Relaxed structures from a DFT study of these cases:
- bulk polar (Pca21) ZrO2; stress-free
- bulk CsCl-type RuAl; stress-free
- a shorted capacitor of polar (Pca21) ZrO2 (001) between RuAl(110) electrodes; 8 cation planes thick, CsCl-type RuAl strained to fit the film, abrupt single-domain model

They can include metastable forms, forms that only their symmetry keeps from distorting, and reference structures, such as a clean host or a free molecule. Many lattices were held, and may come from another functional. Learned potentials proposed many of the starting structures, and made any amorphous part.

A periodic stack of film and electrode (30 Al, 96 O, 30 Ru and 48 Zr atoms), relaxed in r2SCAN+rVV10 with its third lattice vector free:
204
Lattice="5.2694 0 0 0 15.1772 0 1.2606 -0.9073 31.0074" pbc="T T T"
Zr 2.586 2.72 0.037
Zr 2.526 7.679 0.049
Zr 5.08 10.097 0.125
O 3.586 1.065 0.73
O 0.893 1.682 0.674
O 3.462 6.048 0.693
O 0.802 6.702 0.72
O 0.839 11.78 0.719
O 3.431 11.143 0.788
O 4.125 3.695 1.238
O 1.446 9.108 1.19
O 4.145 13.748 1.195
O 1.519 14.223 1.169
O 1.478 4.06 1.292
O 4.078 8.668 1.304
Zr 2.92 -0.009 2.482
Zr 0.255 2.655 2.517
Zr 0.247 12.781 2.5
Zr 2.877 5.023 2.554
Zr 0.227 7.706 2.558
Zr 2.842 10.088 2.558
O 4.669 0.965 3.247
O 2.03 1.672 3.219
O 4.652 6.015 3.247
O 2.026 6.742 3.222
O 4.644 11.079 3.229
O 1.998 11.781 3.264
O 3.943 3.644 3.783
O 1.304 4.03 3.801
O 3.926 8.723 3.813
O 1.289 9.094 3.778
O 3.939 13.777 3.762
O 1.311 14.16 3.756
Zr 5.199 -0.043 5.061
Zr 2.558 2.655 5.074
Zr 5.19 5.009 5.085
Zr 2.555 7.721 5.084
Zr 5.183 10.093 5.079
Zr 2.556 12.799 5.061
O 3.4 6 5.749
O 0.766 6.74 5.745
O 3.42 0.948 5.766
O 0.783 1.667 5.762
O 3.414 11.084 5.768
O 0.786 11.795 5.781
O 4.124 3.637 6.329
O 1.49 4.034 6.334
O 4.126 8.712 6.339
O 1.491 9.105 6.325
O 4.133 13.763 6.33
O 1.498 14.16 6.331
Zr 2.892 -0.038 7.612
Zr 5.518 2.659 7.612
Zr 2.88 5.018 7.612
Zr 5.518 7.722 7.609
Zr 2.881 10.085 7.612
Zr 5.524 12.786 7.615
O 4.666 0.938 8.3
O 2.032 1.675 8.287
O 4.674 5.991 8.257
O 2.041 6.753 8.26
O 4.663 11.075 8.299
O 2.021 11.791 8.333
O 3.947 3.635 8.863
O 1.311 4.04 8.867
O 3.948 8.709 8.873
O 1.317 9.105 8.863
O 3.949 13.759 8.889
O 1.316 14.158 8.893
Zr 2.544 2.668 10.143
Zr 5.174 5.024 10.139
Zr 2.548 7.72 10.143
Zr 5.2 10.077 10.137
Zr 5.181 -0.042 10.16
Zr 2.552 12.797 10.171
O 3.363 5.97 10.744
O 0.727 6.782 10.745
O 3.393 0.932 10.833
O 0.75 1.691 10.792
O 3.427 11.079 10.83
O 0.785 11.789 10.889
O 4.088 3.632 11.391
O 1.464 4.049 11.399
O 4.127 8.717 11.408
O 1.478 9.116 11.403
O 4.127 13.756 11.454
O 1.482 14.17 11.457
Zr 2.88 10.097 12.643
Zr 2.904 -0.026 12.702
Zr 5.494 2.677 12.651
Zr 2.875 5.028 12.672
Zr 5.52 7.691 12.668
Zr 5.557 12.792 12.724
O 4.713 5.916 13.158
O 2.095 6.843 13.155
O 2.028 1.707 13.28
O 4.688 0.916 13.351
O 2.091 11.846 13.365
O 4.645 11.093 13.456
O 3.963 3.608 13.925
O 1.287 4.057 13.929
O 3.939 8.706 13.934
O 1.365 9.156 13.951
O 4.008 13.738 14.023
O 1.364 14.186 14.052
Zr 2.484 2.681 15.154
Zr 5.112 5.031 15.187
Zr 2.473 7.681 15.173
Zr 5.165 9.967 15.164
Zr 5.097 -0.008 15.282
Zr 2.556 12.89 15.268
O 3.176 5.819 15.424
O 5.826 6.942 15.405
O 3.327 0.941 15.789
O 1.068 11.611 15.784
O 0.761 1.649 15.863
O 3.868 11.312 16.355
O 3.925 3.533 16.459
O 1.353 4.033 16.466
O 3.96 8.694 16.45
O 1.287 9.123 16.578
O 1.309 14.088 16.626
O 3.951 13.861 16.66
O 4.825 5.675 17.435
Zr 5.353 12.521 17.424
Zr 2.819 5.095 17.524
O 2.16 6.986 17.641
Zr 5.451 7.61 17.598
Zr 5.374 2.698 17.656
Zr 2.817 10.025 17.671
Zr 2.665 0.085 17.849
O 4.658 0.768 18.35
O 1.949 2.015 18.424
O 1.872 11.786 18.36
Ru 5.188 4.805 19.377
Ru 2.037 7.009 19.818
Ru 3.846 1.977 19.945
Ru 3.837 9.511 19.939
Al 4.837 -0.522 19.954
Al 2.957 11.971 19.959
Ru 5.551 12.17 19.974
Al 1.302 1.867 20.192
Al 1.142 9.458 20.19
Ru 2.181 14.505 20.166
Al 2.818 4.498 20.272
Al 4.665 7.162 20.285
O 5.593 4.467 21.39
Ru 3.869 13.32 22.018
Ru 5.594 0.671 22.064
Al 4.649 3.067 22.14
Al 2.941 8.258 22.098
Ru 2.093 10.79 22.083
Al 4.706 10.827 22.06
Al 2.989 0.694 22.175
Ru 2.103 3.171 22.204
Ru 3.84 5.731 22.201
Al 1.281 5.874 22.162
Ru 5.624 8.25 22.216
Al 1.196 13.274 22.175
Al 4.719 -0.595 24.15
Ru 3.903 9.52 24.133
Al 2.997 12.079 24.134
Ru 2.083 -0.613 24.184
Ru 3.838 1.927 24.218
Ru 2.16 6.987 24.236
Al 1.276 9.541 24.182
Ru 5.606 12.023 24.158
Al 1.174 1.857 24.256
Ru 5.636 4.419 24.254
Al 2.994 4.462 24.292
Al 4.777 6.951 24.252
Al 4.736 3.15 26.225
Al 3.06 8.315 26.224
Ru 5.679 8.269 26.243
Ru 2.132 10.797 26.195
Al 4.752 10.784 26.241
Al 1.217 13.249 26.192
Ru 3.88 13.322 26.248
Ru 5.555 0.592 26.334
Al 2.95 0.667 26.261
Ru 2.073 3.153 26.327
Al 1.263 5.711 26.278
Ru 3.897 5.747 26.333
Al 1.16 9.69 28.108
Al 3.075 11.929 28.119
Ru 1.955 -0.66 28.279
Al 1.27 1.763 28.321
Ru 3.835 2.006 28.33
Al 2.808 4.481 28.346
Ru 5.468 4.482 28.298
Ru 2.366 6.956 28.291
Al 5.026 7.021 28.312
Al 4.534 -0.547 28.38
Ru 3.877 9.453 28.356
Ru 5.66 12.143 28.357
O 2.117 8.868 29.435
O 5.533 2.622 29.608
O 2.247 12.699 29.595
O 2.891 3.341 29.807
O 4.872 8.127 29.83
O 4.762 13.463 29.811
Zr 6.51 14.253 30.927
Zr 6.474 4.107 30.993
Zr 3.85 11.913 30.983
